1. HfTaV2S8 in P2/m, sheet, 1 layer: HSE06+D3(BJ) largest spin moment on one atom 1.626 μB
2. CaZnAsCl in R-3m, sheet, 1 layer: optB86b-vdW hole mass (harmonic mean over directions) 0.210 m_e
3. CuRb2Cs3Sb2 in R-3m, neutral Sb vacancy, 32-atom simulation cell: r²SCAN mean outward shift of the defect site's first shell of neighbours 0.120 Å, largest shift of a host atom 0.295 Å
4. Ga3ZnY3Ge2(10-10) in P-62m, 18.3 Å slab: LDA density of states within about 0.2 eV of the Fermi level 0.386 states/eV per atom